Computed values

DFT (PBEsol) predicts that diffusion of tantalum in bulk molybdenum (remark: the same calculation in r2SCAN missed its lab check) has a ΔE_sub of Ta relative to the most stable Ta state there of 0.00 eV and a ΔE(Ta_Mo–V_Mo) vs. the lowest-energy Ta configuration there of 2.98 eV.